Computed values

r²SCAN predicts that In1 Sb1 Sn2 (space group No. 160) has a rigidity modulus of 24 GPa and a modulus of elasticity in tension of 60 GPa.

fully quasi-harmonic phonons in HSE06 (with r2SCAN's k-mesh correction) gives Cu3Ga (space group P63/mmc) a full-QHA orientation-averaged linear expansion coefficient α$_L$ at 300 K with the HSE06 hybrid functional of 22.6 ppm/K.

r²SCAN predicts that H3 Sc1 Ti1 (space group No. 129) has a K$_0$ of 110 GPa.

r²SCAN gives Ag2 Mg5 Sb4 (space group No. 82) a K$_0$ of 44 GPa.

r²SCAN predicts that Ti4 Zr5 (space group No. 191) has a r.m.s. velocity on the Fermi surface of 2.56 10⁵ m/s, a plasma frequency along the a axis of 2.66 eV, a plasma energy along the b direction of 2.66 eV and a Drude plasma frequency for E ∥ c of 2.42 eV.

r²SCAN predicts that O3 Ra1 Zr1 (space group No. 221) has a rigidity modulus of 100 GPa and a modulus of elasticity in tension of 248 GPa.

r²SCAN predicts that Ga2 Sr1 (space group No. 191) has an atomic volume of 26 Å3/atom.

r2SCAN+U with independent particles and r2SCAN+U's gap, at long wavelengths predicts that Fe4 O5 (space group No. 4) (gap: own, wavelength: 589, thickness: 30) has a zero-frequency IPA refractive index n(0) of 2.56 and a Δn(ω→0) in the IPA of 0.268.